Computed values

Q: What does revPBE+SOC give for PbPt [P63/mmc]?
A: The electronic density of states near the Fermi level (within about 0.2 eV) is 0.493 states/eV per atom and the avg. Fermi velocity vF is 7.747 10⁵ m/s.

Q: What does HSE03 give for a 2D sheet of ordered W0.5Mo0.5Te2 (uniaxial Δa/a0 = +6% at fixed transverse dimensions, with a the shortest lattice vector)?
A: The electron affinity (EA) is 4.1 eV.

Q: What does DFT-r2SCAN give for a 2D sheet of MoS2 (under an in-plane biaxial strain of +2.4%)?
A: The strain energy is 16.84 meV/atom and the average in-plane stress (tensile positive) is 3.861 N/m.

Q: What does EAM (force field) give for NiCo2Fe3 [P4/mmm] (+1% biaxial (100) strain at constant perpendicular cell length)?
A: The strain energy is 2.420 meV/atom and the average in-plane stress (σxx + σyy)/2 (tensile > 0) is 3.336 GPa.

Q: What does WC give for GeSi4C5 [I-4m2] (-2.4% uniaxial strain along [110]) (remark: doubtful: it includes the strain energy of another functional's geometry)?
A: The strain energy is 6.683 meV/atom.

Task: estimate the HSE06@PBE result for ordered Sn0.5Si0.5O2 [Pmn21] ((001)-plane biaxial strain: -0.5%).
Answer: computed smallest valence-to-conduction band gap at the same k-point 3.607 eV

Task: estimate the GFN1-xTB (tight binding) result for Ga3AlIn2N6 [P31m].
Answer: compression modulus 91 GPa

Task: estimate the DFT-PBEsol result for RhSi [P21/c].
Answer: electronic density of states near the Fermi level (within about 0.2 eV) 0.097 states/eV per atom